First-principles data

We ran PBE on ordered WS0.5Se1.5 in P-3m1 and found that its theoretical smallest valence-to-conduction band gap at the same k-point is 0.959 eV.
We ran LDA on Mg6HgSn intermetallic in P4/mmm and found that its V/N is 21.3 Å³/atom.
We ran revPBE+U on KEuPd5Ag5 intermetallic in Cmm2 and found that its theoretical band gap is 0.00 eV.
We ran mBJ on ordered Na0.25Li0.75H in Pmmm (+0.75% biaxial strain in the (100) plane) and found that its me* is 0.54 m0.
When AgAlTe2 in I-42d is calculated with PBE, the lowest zone-centre optic mode frequency (negative when imaginary) is 31.31 cm-1.
We ran LDA on the tungsten vanadium sulfide W3VS8 in P-6m2 (-1.5% biaxial strain in the (0001) plane) and found that its density of states N(E) averaged over approximately EF ± 0.4 eV is 0.206 states/eV per atom.
When Sn4Ge2HfSiO16 in Fmmm (+3.6% shear strain between [001] and [010]) is calculated with r2SCAN, the mean nearest-neighbor separation is 1.929 angstrom, the minimum first-shell distance around Ge is 1.886 angstrom and the distance from Ge to its farthest first-shell neighbor is 2.018 angstrom.
We ran HSE06 on Hg2Zn2S3Se in P3m1 and found that its theoretical band gap is 0.89 eV.